Within r²SCAN, Mo2SiGe (space group Cmmm, no. 65) is found to have an atomic volume of 15 Å^3/atom.